Simulation summary

When oxygen-vacancy–nitrogen complex near the interface of an amorphous HfO2 film on amorphous In3GaZn2O8 (a-In3GaZn2O8 side of interface 2, d = 0.5 Å) is calculated with HISS (remark: one site in one model; a metastable level in HSE06; the glass itself may hold the carrier; includes a wider rearrangement of the stack; the same calculation in HSE06 missed its lab check), the (0/-1) charge transition level above the VBM of amorphous In3GaZn2O8 is 2.71 eV.
When an O vacancy near the interface of amorphous Al2O3 on amorphous In3GaZn2O8 (5.2 Å into the amorphous Al2O3 from interface 2, at a site bonded to 3 Al) is calculated with HISS (remark: one site in one model; one charge is only metastable; the glass itself may hold the carrier; the same calculation in HSE06 missed its lab check), the (+1/0) charge transition level above the VBM of amorphous In3GaZn2O8 is 3.39 eV.